Computed values

PBEsol on HSE06 geometries gives the barium-niobium pair (Ba_Hf–Nb_Hf) in monoclinic hafnia (charge 0, spin 1/2, about C1 symmetry, nucleus: Nb with 7 O at 1.82 to 2.28 Å, part of the defect, 4.68 Å from the atom with the most spin) (remark: this charge is never the stable one) a net spin on the atom (in its Voronoi cell) of 0.000 electrons.

PBEsol on HSE06 geometries gives Ir on Ga's site in β-Ga2O3 (C2/m) (charge +2, spin 1, on the Ga site with 6 O at a mean 2.00 Å, about Cs symmetry, nucleus: Ir with 6 O at 1.91 to 2.01 Å, part of the defect and with the most spin) a net spin on the atom (in its Voronoi cell) of 1.015 electrons.

HSE06 hybrid DFT gives the fluorine-zinc pair (F_O–Zn_Sn) in tetragonal rutile stannic oxide (charge 0, spin 1/2, about Cs symmetry, nucleus: Sn with 6 O at 2.06 to 2.07 Å, 4.81 Å from the atom with the most spin, mean of 2 alike) a net spin on the atom (in its Voronoi cell) of 0.000 electrons.

HSE06 hybrid DFT predicts that the calcium-fluorine pair (Ca_Zr–F_O) in monoclinic zirconium dioxide (P21/c, no. 14) (charge 0, spin 1/2, on the O site with 3 Zr at a mean 2.09 Å, about C1 symmetry, nucleus: Zr with 7 O at 2.05 to 2.30 Å, 4.03 Å from the atom with the most spin) (remark: this charge is never the stable one) has a net spin on the atom (in its Voronoi cell) of 0.006 electrons, a net s spin on the atom (in its PAW sphere) of 0.001 electrons, a net p spin on the atom (in its PAW sphere) of 0.002 electrons and a net d spin on the atom (in its PAW sphere) of 0.002 electrons.

r2SCAN on HSE06 geometries gives silicon-site phosphorus adjacent to silicon-site vanadium in 4H-silicon carbide (P63mc, no. 186) (4H polytype, charge +1, spin 1/2, on the quasi-cubic site of Si and the quasi-cubic site of Si, about C1 symmetry, nucleus: Si with 4 C at 1.88 to 1.89 Å, 3.06 Å from the atom with the most spin) a net spin on the atom (in its Voronoi cell) of 0.010 electrons.

HSE06 hybrid DFT gives the carbon-titanium pair (C_N–Ti_Al) in aluminum nitride (AlN) (charge -1, spin 1/2, about Cs symmetry, nucleus: Ti with 1 C at 1.93 Å and 3 N at 2.02 to 2.10 Å, part of the defect and with the most spin) a net spin on the atom (in its Voronoi cell) of 0.856 electrons, a net s spin on the atom (in its PAW sphere) of 0.006 electrons, a net p spin on the atom (in its PAW sphere) of 0.008 electrons and a net d spin on the atom (in its PAW sphere) of 0.798 electrons.

DD-PBE0 on HSE06 geometries predicts that C on Si's site next to Ge on Si's site in beta-Si3N4 (P63/m) (charge -1, spin 1/2, about C1 symmetry, nucleus: Si with 4 N at 1.73 to 1.77 Å, 2.99 Å from the atom with the most spin) has a net spin on the atom (in its Voronoi cell) of 0.022 electrons.

PBEsol on HSE06 geometries gives the yttrium-oxygen pair (Y_La–O_i) in hexagonal lanthana (P-3m1, no. 164) (charge -1, spin 1/2, about Cs symmetry, nucleus: La with 8 O at 2.37 to 3.21 Å, 2.39 Å from the atom with the most spin, mean of 2 alike) (remark: this charge is never the stable one) a net spin on the atom (in its Voronoi cell) of -0.007 electrons.